the gas-phase dissociation SbCl2I → SbClI + Cl / CCSD(T)//ωB97X-D3(BJ) (remark: not checked against measurements) / bond dissociation energy at 0 K 3.26 eV
gas-phase dissociation MeOCH2CH2OMe → CH2OMe + CH2OMe, parent molecule: 1,2-dimethoxyethane / CCSD(T)//ωB97X-D3(BJ) (remark: not checked against measurements) / bond dissociation energy at 0 K 3.52 eV
the gas-phase dissociation TiCl4 → TiCl3 + Cl / ωB97M-V//ωB97X-D3(BJ) (remark: not checked against measurements; unsure, as CCSD(T) disagrees) / bond dissociation energy at 0 K 3.61 eV
the gas-phase dissociation Zr(NMe2)2(OH)2 → Zr(NMe2)(OH)2 + NMe2 / r2SCAN-D4//ωB97X-D3(BJ) (remark: not checked against measurements) / bond dissociation energy at 0 K 3.42 eV